Calculated properties

the (10-11) CoCu surface (R-3m) (8.5 Å slab) was studied in HSE06 (remark: doubtful: the cells may be in different spin or electronic states, so their differences needn't come from the stated change), where its net magnetic moment equals 0.97 μB/atom.
Within r2SCAN, the (010) Fe2HfSi2 surface (Pbcm) (13.9 Å slab) (remark: doubtful) is found to have a net magnetic moment of 0.00 μB/atom.
Within HISS, VCoAs (Pnma) is found to have a net magnetic moment of 0.99 μB/atom.
Within SOGGA, MnRh3Al4 (P4/mmm) is found to have a net magnetic moment of 0.20 μB/atom.
Within HISS, the (110) Ba2CaRuO6 surface (Fm-3m) (11.7 Å slab) (remark: not the ground state) is found to have a net magnetic moment of 0.20 μB/atom.
The (101) surface of Hf5Fe4Pd (P4/mmm) (9.1 Å film) was studied in HSE06, where its net magnetic moment equals 0.47 μB/atom.
Sc2FeC2 (C2/m) was studied in r2SCAN, where its net magnetic moment equals 0.32 μB/atom.
Within LDA+U, BaSrUNiO6 (F-43m) is found to have a net magnetic moment of 0.20 μB/atom.